## loss of the cyclo-CCHCHCHCH ligand from Ru(cyclo-CCHCHCHCH)(CH3)(CO)2* to the Ru(0001) surface, leaving Ru(CH3)(CO)2*
optB88-vdW//rev-vdW-DF2 results
remark: the same calculation in rev-vdW-DF2 missed its lab check
activation barrier from the adsorbed reactant: 0.99 eV

## surface reaction (CH3)3CN_ads → CH3C(CH2)(CH3)N_ads + H_ads on single-crystal Mo(321)
optB88-vdW//rev-vdW-DF2 results
remark: the same calculation in rev-vdW-DF2 missed its lab check
activation barrier from the adsorbed reactant: 0.88 eV